We ran DFT (r2SCAN) on Co5RuGa6 in Cmmm, orthorhombic and found that its formation energy is -0.21 eV/atom.
We ran DFT (r2SCAN) on La2Pt3AgGa4 in P-4m2 and found that its formation energy is -0.93 eV/atom.
When YPaN2Te in I4mm, tetragonal is calculated with DFT (r2SCAN), the formation energy is -1.95 eV/atom.
When RbMnVCl6 in C2 is calculated with r2SCAN+U+rVV10, the formation energy is -1.72 eV/atom.
When La5Fe2Te2 in Cmce is calculated with r2SCAN+rVV10, the formation energy is -0.67 eV/atom.
When Ca2LaCu4Ga2 in C2/m, monoclinic is calculated with DFT (r2SCAN), the formation energy is -0.32 eV/atom.
When SrRhF6 in R-3 is calculated with DFT (r2SCAN), the formation energy is -2.72 eV/atom.
When ZrTi2 in Cmcm is calculated with DFT (r2SCAN), the formation energy is 0.05 eV/atom.